DFT results

According to r2SCAN+rVV10, orthorhombic C₄H₂F₂N₂O₃ (P2₁2₁2₁, #19) has an elastic constant C44 of 9.7 GPa, an elastic constant C55 of 15.6 GPa and an elastic constant C66 of 17.5 GPa. According to r2SCAN+rVV10, C30H24N4 (P-1) has an elastic constant C24 of 0.5 GPa, an elastic constant C25 of -1.3 GPa, an elastic constant C26 of -1.1 GPa, an elastic constant C34 of -3.7 GPa, an elastic constant C35 of 3.6 GPa and an elastic constant C36 of 3.1 GPa. According to r2SCAN+U, triclinic VOF₂ (P1, #1) has an elastic constant C24 of 22.8 GPa, an elastic constant C25 of 1.1 GPa, an elastic constant C26 of -0.4 GPa, an elastic constant C34 of -2.3 GPa, an elastic constant C35 of -2.1 GPa and an elastic constant C36 of -2.9 GPa. According to r²SCAN, tetragonal TiCrPdO₆ (P4₂nm, #102) has an elastic constant C11 of 270 GPa, an elastic constant C12 of 204 GPa, an elastic constant C13 of 179 GPa, an elastic constant C33 of 434 GPa, an elastic constant C44 of 84.9 GPa and an elastic constant C66 of 224 GPa. At the r²SCAN level, monoclinic GaAu₁₁Sr (C2/m, #12) shows an elastic constant C46 of -5.2 GPa. At the r²SCAN level, orthorhombic V₅Si (Cmmm, #65) shows an elastic constant C44 of 82.4 GPa, an elastic constant C55 of 48.1 GPa and an elastic constant C66 of 83.6 GPa. At the r²SCAN level, VCrGa (I4mm) shows an elastic constant C11 of 222 GPa, an elastic constant C12 of 70.9 GPa, an elastic constant C13 of 68.7 GPa, an elastic constant C33 of 233 GPa, an elastic constant C44 of 116 GPa and an elastic constant C66 of 127 GPa. According to r2SCAN+rVV10, C2H2KN9 (P21/c) has an elastic constant C11 of 91.3 GPa, an elastic constant C12 of 13.8 GPa, an elastic constant C13 of 9.6 GPa, an elastic constant C22 of 25.0 GPa, an elastic constant C23 of 16.5 GPa and an elastic constant C33 of 23.3 GPa. According to r²SCAN, monoclinic Pt₂Y₃La₂ (C2/m, #12) has an elastic constant C46 of 0.0 GPa. At the r²SCAN level, MgRu2Si (Cmcm) shows an elastic constant C44 of 113 GPa, an elastic constant C55 of 118 GPa and an elastic constant C66 of 85.1 GPa. According to r2SCAN+rVV10, monoclinic AlTeSe₄ (P2/m, #10) has an elastic constant C11 of 119 GPa, an elastic constant C12 of 31.9 GPa, an elastic constant C13 of 14.7 GPa, an elastic constant C22 of 111 GPa, an elastic constant C23 of 9.6 GPa and an elastic constant C33 of 30.3 GPa. According to r²SCAN, monoclinic Rh₄Si₃As (Pm, #6) has an elastic constant C44 of 109 GPa, an elastic constant C55 of 109 GPa, an elastic constant C66 of 92.1 GPa, an elastic constant C15 of -0.5 GPa, an elastic constant C25 of -1.3 GPa and an elastic constant C35 of 7.2 GPa. According to r²SCAN, orthorhombic In₂LaSr₃ (Pmc2₁, #26) has an elastic constant C44 of 7.5 GPa, an elastic constant C55 of 19.0 GPa and an elastic constant C66 of 15.6 GPa. According to r2SCAN+rVV10, SrMgN (Cmcm) (remark: elastically unstable) has an elastic constant C11 of 126 GPa, an elastic constant C12 of 7.9 GPa, an elastic constant C13 of 21.7 GPa, an elastic constant C22 of 64.7 GPa, an elastic constant C23 of 17.2 GPa and an elastic constant C33 of 101 GPa. At the r²SCAN level, ScAgSn (P63mc) shows an elastic constant C11 of 154 GPa, an elastic constant C12 of 81.6 GPa, an elastic constant C13 of 45.5 GPa, an elastic constant C33 of 119 GPa and an elastic constant C44 of 46.6 GPa. According to r2SCAN+rVV10, triclinic C₃H₄BN₂Cl₃ (P-1, #2) has an elastic constant C45 of 1.1 GPa, an elastic constant C46 of 1.5 GPa and an elastic constant C56 of -0.2 GPa.